First-principles data

| crystal | space group | case | method | remark | result |
|---|---|---|---|---|---|
| interstitial H in amorphous In-Ga-Zn oxide (In:Ga:Zn = 1:2:1) | - | 171-atom sample no. 6 | r2SCAN meta-GGA | a learned potential made the glass; not checked against measurements; the RPA puts such levels lower in energy | (+1/-1) CTL below the CBM (minimum-energy site for each charge, hydridic H only at -1) -0.92 eV; trap depth below E<sub>C</sub> of the (+1/-1) level, with the energetically preferred site taken for each charge -0.65 eV |
| low quartz (SiO<sub>2</sub>) | - | rhenium incorporated on the silicon sublattice, charge -1, spin 2, about C2 symmetry, nucleus: O with 2 Si at 1.62 to 1.63 Å, 4.28 Å from the atom with the most spin, mean of 2 alike | r2SCAN on HSE06 geometries | the ground state is unsure | oxygen-17 quadrupole coupling constant (QCC) -4.47 MHz; atomic spin population (Voronoi partitioning) 0.007 electrons |
| MoO<sub>2</sub>Br adsorbed on the Mo (111) facet | - | - | detailed balance with unit sticking on RPBE//rev-vdW-DF2 | the same calculation in rev-vdW-DF2 missed its lab check on binding energies | log10 of the desorption rate constant in s⁻¹ at 200 °C -37.2; log10 of the desorption rate constant in s⁻¹ at 300 °C -27.4; log10 of the desorption rate constant in s⁻¹ at 400 °C -20.5 |
| (100) face of MgO with no adsorbed species | - | one impact of a neutral 35 eV Ar atom, incident along the normal, on a line that passes 1.09 Å from O at the top and 1.11 Å from Mg at the top, slab at 0 K, depths below the host's highest atom, negative above it | r2SCAN molecular dynamics | the total energy wasn't well conserved; one trajectory, not a mean | potential energy change ΔV at 28 fs along the trajectory 14.12 eV; potential energy change ΔV at 42.1 fs along the trajectory 18.56 eV; potential energy change ΔV at 113 fs along the trajectory 20.71 eV; potential energy change ΔV at 141.8 fs along the trajectory 17.66 eV; potential energy change ΔV at 176.4 fs along the trajectory 12.74 eV; potential energy change ΔV at 198.3 fs along the trajectory 12.11 eV |
| gas-phase reaction GaEt3(AsH3) → GaEt3 + AsH3 | - | - | r2SCAN-D4//PBE0-D3(BJ) | this method missed its lab check | bond dissociation enthalpy at 298 K 27.0 kJ mol⁻¹ |
| amorphous In-Ga-Zn oxide (In:Ga:Zn = 1:3:2) | - | In atom (bonded to 5 O; 3.86 Å from the defect) at an O vacancy holding two H (charge +2; as one H on metal and a hydroxyl; the missing O was bonded to 2 Ga and 1 Zn; nearest metals Ga at 1.7 Å, Zn at 1.9 Å, Ga at 2.5 Å, Ga at 3.1 Å and In at 3.5 Å) | r2SCAN meta-GGA | not checked against measurements; a learned potential made the glass; without the cell's charged background, about 0.2 eV higher per unit of positive charge; with the core hole its sign may differ | initial-state ΔBE(In 1s) vs. the In mean in the defect-free film 0.60 eV; initial-state contribution to the In 1s binding energy shift, referenced to the same atom with no defect present 0.20 eV |
| gaseous ZnMe(OEt)⁺ | - | doublet, cation of: ethoxo(methyl)zinc | ωB97X-D3(BJ) | - | Zn–C interatomic distance (central atom to ligand) 1.914 Å; R_Zn–O 1.945 Å; C–Zn–O valence angle 179 degrees |
| gas-phase insertion pathway from YCl<sub>3</sub> + SiH<sub>2</sub> to Y(SiH<sub>2</sub>Cl)Cl<sub>2</sub> | - | - | CCSD(T)//ωB97X-D3(BJ) | the same calculation in ωB97M-V missed its lab check on transition metals' reaction enthalpies; the bond is only partly broken in the product | Δ<sub>r</sub>H(298 K) -156.6 kJ mol⁻¹ |
| RuAl | Pm-3m | Ar trapped at a vacancy of Ru, Ar next to 8 Al and 6 Ru | r2SCAN meta-GGA | rough, from a coarse k-mesh | V<sub>rel</sub> 12.5 Å³ |
| a 3-layer stack of α-In2Se3 (fourfold side down) in AbBcA BaAcB AbBcA stacking | - | sites lettered from the bottom, anions in capitals | rev-vdW-DF2 with spin-orbit coupling | not checked against measurements; rough, as the gap is nearly or fully closed; a negative gap means that bands overlap | calculated band gap -0.06 eV |
| perovskite LaLuO3 | - | (001) film at -2% biaxial strain, space group P21/m, pseudocubic axes a ≤ b | PBEsol on r2SCAN+rVV10 geometries | not checked against measurements | average oxygen Born charge along a -2.73 e; ⟨Z*<sub>bb</sub>⟩ of O -2.54 e; Born effective charge along c averaged over all O ions -2.72 e |
| breaking of the Ge–Si bond in the SiGe model compound GeH<sub>2</sub>(SiH<sub>3</sub>)-SiH<sub>3</sub> by the HO<sub>2</sub>⁻ ion (its O–O bond remaining unbroken) under aqueous conditions | - | 3 more waters included explicitly, 1 mol dm⁻³ etchant, proceeds directly with no adduct | ωB97M-V/C-PCM//B3LYP-D4 | this method missed its lab check; rough, as its top isn't a saddle; ωB97M-V's barriers for Ge and SiGe are far above those from measured etch rates | activation free energy at 25 °C (largest rise from the reactants or any earlier minimum) 112.1 kJ mol⁻¹; log10 of the per-bond transition state theory rate in s⁻¹ at 25 °C in 1 M etchant -6.8 |